Compound; Space group; Functional; E_f [eV/atom]
tetragonal CoNiCu₄; P4/mmm; r2SCAN+rVV10; 0.07